Simulation summary

DFT (PBEsol) gives tin-site silicon (site 2 of 2) in tetragonal Ag1 Sb5 Sn4 (space group I4/mmm) (1 out of 20) (remark: doubtful: the cells may differ in a second way, such as a distortion that only some of them made, so their differences needn't come from the stated change) a mean density of states in a window of roughly ±0.4 eV centred on E$_F$ of 0.479 states/eV per atom.
PET-OMat-S (machine-learned potential) predicts that orthorhombic ordered Cd$_{0.5}$Hg$_{0.5}$S$_{0.5}$Se$_{0.25}$Te$_{0.25}$ (space group Amm2) has a bulk modulus of 43 GPa.